DFT results

compound	space group	system	functional	remark	result	measured
Mg1 N2 O6	Pa-3	-	HSE	-	theoretical minimum direct band gap 6.02 eV; mass per unit volume 2.25 g cm⁻³; formation energy with respect to competing phases -187 meV/atom	density = 2.3 g/cm³ (cubic, approximate)
Ba3 Fe3 Ge2 O14 Ta1	P321	-	HSE	-	formation enthalpy -2.37 eV atom⁻¹	-
titanium tantalum carbide (Ti5TaC5)	C2/m	(101)-oriented surface, slab: large	r²SCAN	-	chlorine adsorption energy calculated with the r²SCAN functional -2.58 eV	-
bcc La	-	(100)-oriented surface	r²SCAN	-	WF 2.65 eV	La (A3 (hexagonal), P63/mmc): work function = 3.3 eV (thermionic emission)
YZnGa	P63/mmc	-	r²SCAN	-	K0 80 GPa	-
titanium niobium carbide (Ti2NbC2)	C2/m	-	r²SCAN	-	net magnetic moment μ 0.00 μB/atom	-
cubic Cs2NaLaBr6	-	-	G0W0 from r2SCAN (with r2SCAN's spin-orbit coupling added)	-	minimum vertical band gap from one-shot GW with spin-orbit coupling 6.97 eV; theoretical offset of the smallest direct gap above the band gap in G0W0 with SOC 0.00 eV	-
Y5Pb3 intermetallic	P63/mcm	-	r²SCAN	-	K0 62 GPa	-
zirconium tin oxide (Zr2SnO6)	C2/m	-	r2SCAN+U	-	G 101 GPa; E-modulus 262 GPa	-
Li3 Ni1 O12 Sb4	P1	-	r²SCAN	with most of the surface rearranged	elongation ratio of the Wulff shape 1.21; degree of flatness of the equilibrium particle shape 1.4; percentage area of the main crystallographic form in the equilibrium habit 33 %; weighted surface energy γ̄ (Wulff shape) 0.667 J m⁻²; E_f of a 5 nm nanoparticle -1.607 eV atom⁻¹; particle sphericity from the Wulff construction 0.87	-
uranium rhenium boride (UReB4)	Pbam	-	r2SCAN+rVV10	-	max. atomic moment 1.33 μ_B; net magnetization 0.00 T; unsigned degree of spin polarisation at EF 0.00 %; energy gain of the FM state over the most stable alternative spin configuration -31 meV per magnetic atom	-
Ca3Bi2Ge3O12	Ia-3d	-	r2SCANh	-	theoretical minimum direct band gap 4.06 eV; theoretical band gap in the presence of spin-orbit coupling 3.57 eV; mass per unit volume 5.80 g cm⁻³; formation energy with respect to competing phases 41 meV/atom	-
TaNb2Au intermetallic	Cmmm	(010)-oriented surface	r²SCAN	-	WF 4.45 eV	-
La2Pd5Cu5 intermetallic	Pmmm	(112)-oriented surface	r²SCAN	-	WF 3.77 eV	-
magnesium zinc telluride (MgZn3Te4)	P-4m2	(114)-oriented surface	r2SCAN+rVV10	-	surface energy γ 0.44 J m⁻²	-
Au4Sn intermetallic	C2/m	-	r2SCAN+rVV10	-	K0 130 GPa	-